Relaxed structures from a DFT study of the aqueous equilibrium [Mo(H2O)6]³⁺ + C2O4²⁻ ⇌ [Mo(C2O4)(H2O)4]⁺ + 2 H2O; ligand, in any protonation state: oxalate

They can include metastable forms and fragments. Learned potentials proposed many of the starting structures.

A dissolved species (2 C, 8 H, 1 Mo and 8 O atoms, charge +1, quartet), relaxed in B3LYP-D4 in a continuum of water:
19
pbc="F F F"
Mo -0.242 -0.062 -0.076
O 1.06 1.21 0.904
C 2.331 1.032 0.716
O 3.223 1.698 1.224
C 2.658 -0.152 -0.25
O 1.603 -0.755 -0.704
O 3.815 -0.444 -0.521
O -1.497 -1.437 -1.203
O -0.183 -1.434 1.584
O -2.088 0.803 0.689
O -0.297 1.273 -1.768
H -1.17 1.545 -2.102
H -1.03 -1.766 1.93
H -2.677 0.238 1.219
H -1.082 -2.243 -1.556
H 0.236 2.084 -1.696
H -2.342 -1.715 -0.808
H 0.341 -1.158 2.357
H -2.66 1.282 0.064

A dissolved species (2 C, 10 H, 1 Mo and 9 O atoms, charge +1, quartet), relaxed in B3LYP-D4 in a continuum of water:
22
pbc="F F F"
Mo 0.432 0.464 0.057
O -2.34 -1.377 -0.014
C -1.925 -2.377 -0.686
O -2.583 -3.387 -0.967
C -0.436 -2.338 -1.215
O 0.314 -1.337 -0.897
O -0.039 -3.27 -1.913
O 1.482 1.263 -1.65
O -1.447 0.968 -0.83
O 0.617 2.409 0.987
O 2.313 -0.11 0.946
O -0.612 -0.385 1.717
H 2.095 2.005 -1.503
H 1.947 0.626 -2.22
H -2.033 0.181 -0.634
H -1.904 1.763 -0.505
H -0.199 2.866 1.255
H 1.241 2.502 1.728
H 2.327 -0.265 1.907
H 3.098 0.428 0.741
H -0.959 0.229 2.387
H -1.392 -0.858 1.308

A dissolved species (2 C, 8 H, 1 Mo and 8 O atoms, charge +1, quartet), relaxed in B3LYP-D4 in a continuum of water:
19
pbc="F F F"
Mo -0.02 -0.245 -0.12
O -0.109 0.902 1.598
C -0.166 2.19 1.46
O -0.233 3 2.374
C -0.141 2.658 -0.032
O -0.08 1.678 -0.879
O -0.177 3.846 -0.321
O 0.043 -2.187 0.862
O -2.173 -0.32 -0.211
O 2.133 -0.159 -0.079
O 0.039 -1.33 -2.009
H 0.867 -2.701 0.804
H -0.682 -2.813 0.686
H -2.649 0.196 0.463
H -2.596 -1.197 -0.234
H 2.619 -1.002 -0.091
H 2.527 0.374 0.635
H 0.148 -0.802 -2.819
H 0.648 -2.085 -2.09

A dissolved species (2 C, 8 H, 1 Mo and 8 O atoms, charge +1, quartet), relaxed in B3LYP-D4 in a continuum of water:
19
pbc="F F F"
Mo 0.202 0.018 -0.15
O 0.025 -0.494 1.847
C -1.168 -0.697 2.311
O -1.439 -1.002 3.465
C -2.293 -0.516 1.24
O -1.844 -0.185 0.069
O -3.47 -0.683 1.527
O 2.374 0.141 -0.237
O 0.193 0.562 -2.259
O 0.098 2.099 0.4
O 0.336 -2.066 -0.683
H 2.772 0.757 -0.876
H 2.851 0.269 0.601
H 0.461 1.465 -2.502
H 0.632 -0.034 -2.891
H -0.78 2.446 0.637
H 0.496 2.748 -0.206
H -0.483 -2.493 -0.991
H 1.037 -2.334 -1.303

A dissolved species (2 C, 8 H, 1 Mo and 8 O atoms, charge +1, quartet), relaxed in B3LYP-D4 in a continuum of water:
19
pbc="F F F"
Mo 0.261 0.123 -0.206
O 0.013 -0.393 1.778
C -1.19 -0.668 2.18
O -1.498 -1 3.317
C -2.269 -0.536 1.057
O -1.781 -0.174 -0.089
O -3.449 -0.762 1.288
O 2.424 0.403 -0.239
O 0.326 0.68 -2.306
O 0.084 2.211 0.296
O 0.591 -1.95 -0.691
H 2.788 1.133 0.291
H 2.977 -0.375 -0.05
H 1.177 0.614 -2.774
H -0.347 0.308 -2.902
H -0.38 2.424 1.125
H -0.287 2.801 -0.385
H 0.186 -2.605 -0.094
H 0.374 -2.233 -1.596

A dissolved species (2 C, 8 H, 1 Mo and 8 O atoms, charge +1, quartet), relaxed in B3LYP-D4 in a continuum of water:
19
pbc="F F F"
Mo 0.208 0.019 -0.155
O 0.032 -0.492 1.842
C -1.161 -0.69 2.309
O -1.431 -0.991 3.464
C -2.287 -0.507 1.239
O -1.838 -0.179 0.067
O -3.465 -0.67 1.528
O 2.38 0.139 -0.249
O 0.2 0.556 -2.265
O 0.119 2.099 0.402
O 0.339 -2.066 -0.686
H 2.776 0.763 -0.881
H 2.858 0.26 0.59
H 0.481 1.454 -2.514
H 0.628 -0.049 -2.896
H -0.745 2.435 0.701
H 0.466 2.755 -0.227
H -0.502 -2.523 -0.859
H 0.942 -2.312 -1.409

A dissolved species with 12 outer waters (2 C, 32 H, 1 Mo and 20 O atoms, charge +1, quartet), relaxed in B3LYP-D4 in a continuum of water:
55
pbc="F F F"
Mo -0.537 -0.346 -0.242
O -1.061 -0.941 1.694
C -2.306 -1.167 1.954
O -2.747 -1.583 3.022
C -3.258 -0.855 0.759
O -2.635 -0.48 -0.315
O -4.472 -0.961 0.878
O 1.616 -0.158 0.004
O -0.08 0.192 -2.28
O -0.746 1.689 0.338
O -0.395 -2.43 -0.739
H 1.948 0.611 -0.533
H 1.945 -0.035 0.944
H 0.622 0.89 -2.325
H -0.825 0.432 -2.916
H -0.061 2.061 0.968
H -0.917 2.342 -0.394
H 0.151 -2.956 -0.077
H 0.064 -2.559 -1.613
O 2.98 -2.409 -0.913
H 2.614 -1.556 -0.586
H 3.941 -2.292 -0.939
O 2.376 0.133 2.524
H 1.96 -0.673 2.928
H 3.325 0.083 2.716
O 1.252 -3.725 0.895
H 1.24 -3.233 1.747
H 2.038 -3.394 0.41
O -2.072 0.711 -3.898
H -2.75 1.093 -3.29
H -1.893 1.402 -4.554
O 1.086 -2.373 -2.99
H 1.898 -2.407 -2.437
H 0.845 -1.427 -3.011
O 1.001 2.518 2.142
H 1.638 3.177 1.827
H 1.538 1.721 2.357
O 0.95 -2.064 3.127
H 0.211 -1.65 2.62
H 0.499 -2.332 3.958
O -1.004 -2.463 5.074
H -1.636 -2.166 4.381
H -1.281 -3.365 5.294
O 2.007 1.824 -1.754
H 1.77 2.746 -1.469
H 2.796 1.905 -2.311
O -3.635 1.609 -1.84
H -4.598 1.713 -1.817
H -3.423 0.846 -1.254
O -1.47 3.3 -1.684
H -2.349 2.856 -1.727
H -1.028 3.023 -2.503
O 1.206 4.317 -1.016
H 0.235 4.241 -1.028
H 1.427 4.563 -0.105

A dissolved species with 12 outer waters (2 C, 32 H, 1 Mo and 20 O atoms, charge +1, quartet), relaxed in B3LYP-D4 in a continuum of water:
55
pbc="F F F"
Mo -1.367 -0.135 0.089
O -1.262 -1.152 1.918
C -2.374 -1.497 2.462
O -2.487 -2.072 3.548
C -3.645 -1.126 1.632
O -3.383 -0.497 0.536
O -4.764 -1.427 2.037
O 0.76 0.099 -0.207
O -1.77 0.947 -1.711
O -1.433 1.706 1.187
O -1.249 -2.018 -0.928
H 1.103 1.031 -0.026
H 1.298 -0.526 0.365
H -1.038 1.452 -2.168
H -2.241 0.439 -2.434
H -0.695 1.746 1.872
H -1.298 2.511 0.624
H -0.933 -1.986 -1.871
H -0.659 -2.672 -0.447
O 3.294 2.361 -2.028
H 2.919 1.533 -2.384
H 4.23 2.165 -1.868
O -0.4 -1.774 -3.475
H 0.387 -1.186 -3.363
H -0.087 -2.563 -3.943
O -0.772 3.833 -0.366
H -1.133 3.792 -1.267
H -0.968 4.729 -0.05
O -0.196 -2.153 5.058
H 0.119 -3.07 5.081
H -1.015 -2.176 4.504
O 1.661 2.536 0.174
H 2.308 2.586 -0.571
H 0.901 3.101 -0.083
O -2.829 -0.52 -3.651
H -1.99 -1.018 -3.79
H -2.984 -0.034 -4.475
O 1.559 -0.569 3.761
H 0.922 -1.152 4.26
H 2.324 -0.457 4.344
O 0.661 1.872 2.791
H 1.275 2.081 2.062
H 0.961 1.002 3.146
O 1.699 -0.105 -2.786
H 1.44 -0.142 -1.832
H 2.507 -0.634 -2.87
O 0.337 -3.605 0.475
H 0.835 -4.26 -0.036
H 1.012 -2.969 0.815
O 2.046 -1.614 1.331
H 1.931 -1.277 2.261
H 3 -1.718 1.196
O 0.121 2.204 -3.102
H 0.583 2.892 -2.598
H 0.778 1.485 -3.196
